Formula & Case & Functional & Remark & Zirconium 4d content of the orbital containing the added electron in the relaxed negative ion [%] & Zirconium 5s content of the orbital containing the added electron in the relaxed negative ion [%] & Oxygen 2p content of the orbital containing the added electron in the relaxed negative ion [%] & Residual weight of the relaxed anion's extra-electron orbital after projecting out the occupied free-atom shells [%] & rms radius of the anion orbital holding the extra electron after geometry relaxation [Å] \\
\hline
gaseous Zr(OMe)4(SMe2) & name: (dimethyl sulfide)tetramethoxozirconium & ωB97M-V//ωB97X-D3(BJ) & more diffuse functions might bind the anion more; the ion is at best metastable & 44 & 14 & 5 & 23 & 2.8 \\